An isolated Sn solute atom in Y<sub>7</sub>Rh<sub>3</sub> in P6<sub>3</sub>mc was studied in r2SCAN (remark: it replaces Rh; with a chemical potential of -1.79 eV for the replaced atom), where its solution energy referenced to the solute's elemental chemical potential equals -1.27 eV. Within HSE06, the random-alloy phase of CuBSSe in I-42d is found to have a separation between the VBM and the conduction-band edge close to wave vector (0.23, 0, 1) of 2.70 eV and a separation between the VBM and the conduction-band edge close to wave vector (0.63, 0, 0) of 2.83 eV. A pair made of Ti incorporated on the Zr sublattice and N incorporated on the O sublattice in m-zirconium oxide was studied in PBE0, where its transition level (+4/+3) above E<sub>v</sub> equals 1.48 eV, its triple donor level (+3/+2) above E<sub>v</sub> equals 2.32 eV, its transition level (+2/-1) above E<sub>v</sub> equals 2.38 eV and its double acceptor level (-1/-2) above E<sub>v</sub> equals 4.48 eV. Interstitial C next to interstitial F in 4H-SiC in P63mc was studied in HSE06 (remark: another spin is within 0.1 eV), where its net magnetic moment of the defect with charge -1 equals 0 Bohr magnetons. Ba2Si5N8 in Pmn21 was studied in r2SCAN, where its enthalpy of formation equals -1.37 eV per atom. Within r2SCAN with HSE06 band edges, interstitial Zn in BaZnP2O7 in P-1 (remark: further charges may be stable) is found to have a transition level (+2/0) above E<sub>v</sub> of 3.89 eV and a transition level (+2/0) below E<sub>c</sub> of 2.62 eV. Within r2SCAN with HSE06 band edges, a missing Ag atom in AgCu<sub>3</sub>O<sub>2</sub> in R-3m (in the growth that favours it most) is found to have a midgap formation energy of 0.50 eV. The (100) surface of SrIr2 in Fd-3m (ending in half a plane of Ir over Sr) was studied in r2SCAN, where its work function equals 3.27 eV. Within r2SCAN, Ba<sub>3</sub>Sc<sub>2</sub>O<sub>7</sub> (101) in I4/mmm (terminated by Ba over O, Ba and O and, on the other side, terminated by O over Ba and O) is found to have an average surface energy of 0.86 J m⁻² and a mean surface stress (f<sub>xx</sub> + f<sub>yy</sub>)/2 (tension positive) of 0.6 N/m. Within HSE06, Sr<sub>2</sub>CaSnTe<sub>4</sub> (111) in P2/m (terminated by Sr<sub>2</sub>CaSnTe<sub>4</sub> over Sr<sub>2</sub>CaSnTe<sub>4</sub>, from the bulk band edges) is found to have an E<sub>vac</sub> − E<sub>VBM</sub> of 4.61 eV. Within r2SCAN with HSE06 band edges, an O interstitial in Mg<sub>6</sub>TiO<sub>8</sub> in Fm-3m is found to have a N<sub>unpaired</sub> (q = +3) of 1, a N<sub>unpaired</sub> (q = +2) of 0.00, a N<sub>unpaired</sub> (q = +1) of 1, a N<sub>unpaired</sub> (q = 0) of 0.00, a N<sub>unpaired</sub> (q = -1) of 1 and a N<sub>unpaired</sub> (q = -2) of 0.00. Within r2SCAN with HSE06 band edges, interstitial H in CuZnGaSe<sub>3</sub> in Cm (in the growth that favours it most) is found to have a defect formation energy at the valence band maximum (q = +1) of 1.16 eV, a defect formation energy at the valence band maximum (q = 0) of 2.28 eV and a defect formation energy at the valence band maximum (q = -1) of 2.84 eV.